| compound | space group | case | method | remark | result |
|---|---|---|---|---|---|
| MoWS2Se2 | P-6m2, #187 | - | LDA | without LO-TO splitting | highest zone-center phonon 429 cm-1 |
| Co9WTaTi | P3m1, #156 | under uniaxial strain of -1.2% in the [0001] direction | r2SCAN | - | volume 11.3 Å³/atom |